{"compound": "Ga2O3 (gallium oxide)", "space_group": "C2/m, monoclinic", "system": "(010) surface plane, β-gallia-type structure, axes b < c < a, β = 104°, 13.7 Å slab, relaxed in the 1×1 cell, a cut that shares one atomic plane's atoms between the two sides, with Ga and O outermost on both sides", "method": "DFT (r2SCAN)", "remark": "a lower structure may be missing; may depend on the slab's thickness; the clean faces are a reconstruction, which may need heat to form; may be a surface state", "ionization potential (IP) of the highest occupied state [eV]": 7.24}